Simulation summary

Q: What does PBEsol give for tetragonal CuTi4Al5 [P4/mmm]?
A: The energy of formation is -0.4 eV per atom.

Q: What does HSE06 give for rhombohedral MgAlGaHfO6 [R3] (remark: doubtful)?
A: The hole mass (harmonic mean over directions) is 2.279 m_e.